Computed values

Within r2SCAN meta-GGA, Nb2Mo5W [I4/mmm] is found to have a mean atomic volume of 16.2 Å³ per atom. GaCoGe [F-43m, cubic] was studied in r2SCAN meta-GGA, where its formation energy per atom equals -0.07 eV atom⁻¹. B4N3P [Cm, monoclinic] ((001) in-plane biaxial strain of -1%) was studied in GLLB-SC, where its theoretical band gap equals 1.21 eV. In3PAsSb [Cm] was studied in GGA-PBEsol, where its Voigt–Reuss–Hill shear modulus equals 25.71 GPa, its Young's modulus (Voigt–Reuss–Hill average) equals 66.52 GPa, its Poisson's ratio (Voigt–Reuss–Hill average) equals 0.294, its H_V (empirical estimate) equals 3.882 GPa, its polycrystalline longitudinal elastic wave velocity v_l equals 4.028 km/s and its speed of sound (shear waves, polycrystal) equals 2.177 km/s. In2ZnIr [P63/mmc, hexagonal] was studied in PET-OMAD-S (machine-learned potential), where its frequency of the lowest Γ-point optical mode (negative values denote imaginary frequencies) equals 58.45 cm-1. Within PBE0, In2Al2AsBi3 [P-4m2, tetragonal] (in the In2Al2AsSb3 lattice) (remark: doubtful: the run may have ended in a false, metastable or unconverged electronic or spin state) is found to have a theoretical band gap of 0.00 eV. Within r²SCAN+D3(BJ)-ATM, MgSrBaB2S6 [Cm, monoclinic] (ε_biax = +2% in the (100) plane, all other strains zero) is found to have a relative permittivity ε_r (electronic contribution, averaged over directions) of 4.568 and a direction-averaged n(0) of 2.137. Within GW (G0W0 from r²SCAN), MgGa2SiN4 [I-42m] (-1.5% biaxial strain in the (001) plane) is found to have a theoretical E_g^dir of 4.834 eV.